First-principles data

DFT (r2SCAN) gives O_N in an amorphous-HfO2 stack between TiN(111) electrodes carrying 5.2×10¹⁴ additional O per cm² (3.6 Å deep in the electrode from interface 1, site with 6 Ti nearest neighbours, areal density 8.6×10¹³ cm⁻²) (remark: one site in one model; not checked against measurements) a defect formation energy, E_F set by the metal electrode, μ from the total energies of the O2 and N2 molecules of -1.83 eV.